First-principles data

Calculations on TcPd9As (space group Pmmm) with r2SCAN yield a calculated band gap of 0.0 eV. Calculations on B2 YIn (space group Pm-3m) with PBE yield a calculated band gap of 0.0 eV. With PBE, we obtain for Ba3Al8 (space group I4/mmm) a calculated band gap of 0.0 eV. Calculations on KNa2CuO2 (space group I4/mmm) with HSE06 yield a calculated band gap of 3.3 eV.